DFT results

w-GaN:B with B at 16.7% of cation sites ((0001) growth plane, +1% biaxial strain, one quasi-random Ga40B8N48 simulation cell, free of domain walls) was studied in PBEsol (remark: the same calculation in r2SCAN+rVV10 missed its lab check; linear only in small strains; functionals disagree widely), where its effective thin-film piezoelectric coefficient d33,f (substrate-clamped, along the surface normal) equals 0.61 pm/V.
Within LDA, polar orthorhombic (Pca21) Hf0.5Zr0.5O2 with Si on 6.25% of the cation sites ((111) film at 0% biaxial strain, one quasi-random Hf15Zr15Si2O64 cell, single domain, axis 1 the long one and 3 along the polarization as counted from fluorite) (remark: not checked against measurements) is found to have an effective thin-film piezoelectric coefficient d33,f (substrate-clamped, along the surface normal) of -1.89 pm/V.
polar o-ZrO2 with 6.25% of the cations replaced by La and 1.56% of the O sites left vacant as compensation (ε_biax = -1%, (001) film, one Zr30La2O63 SQS, monodomain, axes: 1 long, 3 along P (P = 0 in fluorite)) was studied in r²SCAN (remark: not checked against measurements), where its effective thin-film piezoelectric coefficient d33,f (substrate-clamped, along the surface normal) equals -3.29 pm/V.
w-GaN:Y with Y at 8.33% of cation sites ((0001) growth plane, +2% biaxial strain, one quasi-random Ga44Y4N48 simulation cell, free of domain walls) was studied in r²SCAN (remark: the same calculation in r2SCAN+rVV10 missed its lab check), where its effective thin-film piezoelectric coefficient d33,f (substrate-clamped, along the surface normal) equals 4.49 pm/V.
Within r²SCAN+rVV10, O-deficient orthorhombic Pca2_1 HfO2 with uncompensated vacancies on 3.12% of the O sites ((111) thin film biaxially strained by -2%, Hf32O62 simulation cell, single-domain state, x_1 along the long axis, x_3 along P measured from fluorite) (remark: not checked against measurements) is found to have an effective thin-film piezoelectric coefficient d33,f (substrate-clamped, along the surface normal) of -2.41 pm/V.
Within r²SCAN+rVV10, w-GaN:Gd with Gd at 8.33% of cation sites ((0001) growth plane, -2% biaxial strain, one quasi-random Ga44Gd4N48 simulation cell, free of domain walls) (remark: this method missed its lab check) is found to have an effective thin-film piezoelectric coefficient d33,f (substrate-clamped, along the surface normal) of 1.89 pm/V.
polar orthorhombic (Pca21) Hf0.5Zr0.5O2 with Sc on 6.25% of the cation sites and compensating vacancies on 1.56% of the O sites ((001) film at -3% biaxial strain, one quasi-random Hf15Zr15Sc2O63 cell, single domain, axis 1 the long one and 3 along the polarization as counted from fluorite) was studied in r²SCAN+rVV10 (remark: not checked against measurements; functionals disagree widely), where its effective thin-film piezoelectric coefficient d33,f (substrate-clamped, along the surface normal) equals -0.79 pm/V.
Within LDA, wurtzite AlN with Lu on 33.3% of the cation sites ((0001) film at +1% biaxial strain, one quasi-random Al32Lu16N48 cell, single domain) (remark: the same calculation in r2SCAN+rVV10 missed its lab check) is found to have an effective thin-film piezoelectric coefficient d33,f (substrate-clamped, along the surface normal) of 13.34 pm/V.
w-ZnO:Mg with Mg at 33.3% of cation sites ((0001) growth plane, -1% biaxial strain, one quasi-random Zn32Mg16O48 simulation cell, free of domain walls) was studied in LDA (remark: the same calculation in r2SCAN+rVV10 missed its lab check), where its effective thin-film piezoelectric coefficient d33,f (substrate-clamped, along the surface normal) equals 5.63 pm/V.
polar orthorhombic (Pca21) Hf0.5Zr0.5O2 with Ga on 6.25% of the cation sites and compensating vacancies on 1.56% of the O sites ((111) film at 0% biaxial strain, one quasi-random Hf15Zr15Ga2O63 cell, single domain, axis 1 the long one and 3 along the polarization as counted from fluorite) was studied in PBEsol (remark: not checked against measurements), where its effective thin-film piezoelectric coefficient d33,f (substrate-clamped, along the surface normal) equals -3.04 pm/V.
polar o-ZrO2 with 3.12% of the cations replaced by Ca and 1.56% of the O sites left vacant as compensation (ε_biax = +2%, (111) film, one Zr31CaO63 SQS, monodomain, axes: 1 long, 3 along P (P = 0 in fluorite)) was studied in r²SCAN (remark: not checked against measurements), where its effective thin-film piezoelectric coefficient d33,f (substrate-clamped, along the surface normal) equals 0.41 pm/V.
polar o-ZrO2 with 3.12% of the cations replaced by Mg and 1.56% of the O sites left vacant as compensation (ε_biax = +2%, (111) film, one Zr31MgO63 SQS, monodomain, axes: 1 long, 3 along P (P = 0 in fluorite)) was studied in LDA (remark: not checked against measurements), where its effective thin-film piezoelectric coefficient d33,f (substrate-clamped, along the surface normal) equals 5.75 pm/V.
w-Al0.67Sc0.33N:Ga with Ga at 16.7% of cation sites ((0001) growth plane, +1% biaxial strain, one quasi-random Al24Sc16Ga8N48 simulation cell, free of domain walls) was studied in LDA (remark: the same calculation in r2SCAN+rVV10 missed its lab check), where its effective thin-film piezoelectric coefficient d33,f (substrate-clamped, along the surface normal) equals 17.18 pm/V.
Within r²SCAN+rVV10, magnesium- and tantalum-codoped wurtzite AlN, with 25% and 12.5% of cation sites occupied, respectively ((0001) growth plane, -1% biaxial strain, one quasi-random Al30Mg12Ta6N48 simulation cell, free of domain walls) (remark: this method missed its lab check) is found to have an effective thin-film piezoelectric coefficient d33,f (substrate-clamped, along the surface normal) of 6.75 pm/V.
Within r²SCAN+rVV10, polar o-Hf0.5Zr0.5O2 with 6.25% of the cations replaced by Lu and 1.56% of the O sites left vacant as compensation (ε_biax = +2%, (001) film, one Hf15Zr15Lu2O63 SQS, monodomain, axes: 1 long, 3 along P (P = 0 in fluorite)) (remark: not checked against measurements) is found to have an effective thin-film piezoelectric coefficient d33,f (substrate-clamped, along the surface normal) of -5.49 pm/V.
wurtzite AlN with Zn on 8.33% of the cation sites and Ti on 8.33% of the cation sites ((0001) film at +1% biaxial strain, one quasi-random Al40Zn4Ti4N48 cell, single domain) was studied in r²SCAN+rVV10 (remark: this method missed its lab check), where its effective thin-film piezoelectric coefficient d33,f (substrate-clamped, along the surface normal) equals 6.53 pm/V.
Within LDA, polar o-HfO2 with 6.25% of the cations replaced by Y and 1.56% of the O sites left vacant as compensation (ε_biax = -2%, (001) film, one Hf30Y2O63 SQS, monodomain, axes: 1 long, 3 along P (P = 0 in fluorite)) (remark: not checked against measurements) is found to have an effective thin-film piezoelectric coefficient d33,f (substrate-clamped, along the surface normal) of -2.21 pm/V.
calcium- and hafnium-codoped wurtzite AlN, with 8.33% and 8.33% of cation sites occupied, respectively ((0001) growth plane, +1% biaxial strain, one quasi-random Al40Ca4Hf4N48 simulation cell, free of domain walls) was studied in PBEsol (remark: the same calculation in r2SCAN+rVV10 missed its lab check), where its effective thin-film piezoelectric coefficient d33,f (substrate-clamped, along the surface normal) equals 8.70 pm/V.
Pca21-phase ZrO2 with Mo on 12.5% and vacancies on 6.25% of the cation sites, the vacancies compensating the dopant charge (no applied stress, random alloy modelled by one Zr26Mo4O64 SQS, single-domain, axis convention: 1 the longest axis, 3 parallel to P on the fluorite-referenced branch) was studied in LDA (remark: not checked against measurements; functionals disagree widely), where its film piezoelectric modulus d33,f under substrate clamping, along c equals -4.21 pm/V.
magnesium- and hafnium-codoped wurtzite AlN, with 16.7% and 16.7% of cation sites occupied, respectively ((0001) growth plane, 0% biaxial strain, one quasi-random Al32Mg8Hf8N48 simulation cell, free of domain walls) was studied in r²SCAN+rVV10 (remark: this method missed its lab check), where its effective thin-film piezoelectric coefficient d33,f (substrate-clamped, along the surface normal) equals 10.22 pm/V.
Within LDA, calcium- and titanium-codoped wurtzite GaN, with 8.33% and 8.33% of cation sites occupied, respectively ((0001) growth plane, +2% biaxial strain, one quasi-random Ga40Ca4Ti4N48 simulation cell, free of domain walls) (remark: the same calculation in r2SCAN+rVV10 missed its lab check) is found to have an effective thin-film piezoelectric coefficient d33,f (substrate-clamped, along the surface normal) of 5.57 pm/V.
Within PBEsol, wurtzite GaN ((0001) film at -1% biaxial strain, single domain) (remark: not checked against measurements) is found to have an effective thin-film piezoelectric coefficient d33,f (substrate-clamped, along the surface normal) of 1.61 pm/V.
o-ZrO2 (Pca2₁, polar) (ε_biax = +2%, (001) film, monodomain, axes: 1 long, 3 along P (P = 0 in fluorite)) was studied in PBEsol (remark: not checked against measurements), where its effective thin-film piezoelectric coefficient d33,f (substrate-clamped, along the surface normal) equals -6.59 pm/V.
Within r²SCAN+rVV10, polar o-Hf0.5Zr0.5O2 with 3.12% of the cations replaced by Be and 1.56% of the O sites left vacant as compensation (ε_biax = +2%, (001) film, one Zr16Hf15BeO63 SQS, monodomain, axes: 1 long, 3 along P (P = 0 in fluorite)) (remark: not checked against measurements) is found to have an effective thin-film piezoelectric coefficient d33,f (substrate-clamped, along the surface normal) of -5.58 pm/V.
wurtzite GaN with In on 33.3% of the cation sites ((0001) film at -3% biaxial strain, one quasi-random Ga32In16N48 cell, single domain) was studied in LDA (remark: the same calculation in r2SCAN+rVV10 missed its lab check), where its effective thin-film piezoelectric coefficient d33,f (substrate-clamped, along the surface normal) equals 1.59 pm/V.
w-AlN:Lu with Lu at 8.33% of cation sites ((0001) growth plane, -1% biaxial strain, one quasi-random Al44Lu4N48 simulation cell, free of domain walls) was studied in r²SCAN+rVV10 (remark: this method missed its lab check), where its effective thin-film piezoelectric coefficient d33,f (substrate-clamped, along the surface normal) equals 4.20 pm/V.
Within PBEsol, polar orthorhombic ZrO2 (space group Pca2_1) with 6.25% of the cations replaced by La and 6.25% by Ta (ε_biax = -2%, (001) film, one Zr28La2Ta2O64 SQS, monodomain, axes: 1 long, 3 along P (P = 0 in fluorite)) (remark: not checked against measurements) is found to have an effective thin-film piezoelectric coefficient d33,f (substrate-clamped, along the surface normal) of -3.14 pm/V.
w-Al0.75Sc0.25N:Y with Y at 16.7% of cation sites ((0001) growth plane, -1% biaxial strain, one quasi-random Al28Sc12Y8N48 simulation cell, free of domain walls) was studied in PBEsol (remark: the same calculation in r2SCAN+rVV10 missed its lab check), where its effective thin-film piezoelectric coefficient d33,f (substrate-clamped, along the surface normal) equals 12.89 pm/V.
polar orthorhombic (Pca21) HfO2 with Al on 6.25% of the cation sites, Y on 6.25% of the cation sites and compensating vacancies on 3.12% of the O sites (stress-free, one quasi-random Hf28Al2Y2O62 cell, single domain, axis 1 the long one and 3 along the polarization as counted from fluorite) was studied in r²SCAN+rVV10 (remark: not checked against measurements; the polar phase is strongly distorted), where its film piezoelectric modulus d33,f under substrate clamping, along c equals -2.63 pm/V.
Within r²SCAN, polar orthorhombic Hf0.5Zr0.5O2 (space group 29) with a cation-site Ge fraction of 6.25% (ε_biax = -3%, (001) film, one Hf15Zr15Ge2O64 SQS, monodomain, axes: 1 long, 3 along P (P = 0 in fluorite)) (remark: not checked against measurements; functionals disagree widely) is found to have an effective thin-film piezoelectric coefficient d33,f (substrate-clamped, along the surface normal) of -0.69 pm/V.
Within r²SCAN+rVV10, w-GaN:La with La at 33.3% of cation sites ((0001) growth plane, -2% biaxial strain, one quasi-random Ga32La16N48 simulation cell, free of domain walls) (remark: this method missed its lab check; functionals disagree widely) is found to have an effective thin-film piezoelectric coefficient d33,f (substrate-clamped, along the surface normal) of 1.13 pm/V.
Within r²SCAN+rVV10, wurtzite AlN with B on 16.7% of the cation sites ((0001) film at -3% biaxial strain, one quasi-random Al40B8N48 cell, single domain) (remark: this method missed its lab check; linear only in small strains; functionals disagree widely) is found to have an effective thin-film piezoelectric coefficient d33,f (substrate-clamped, along the surface normal) of -1.03 pm/V.